Calculated properties

compound, symmetry, method, result
monoclinic ordered LiGa₀.₅Al₀.₅O₂, P2/m, r2SCAN meta-GGA, formation energy -2.56 eV per atom
triclinic Sn₄In₇Zn₄MoP₁₅Cl, P1, r2SCANh, volume 23.9 Å³ per atom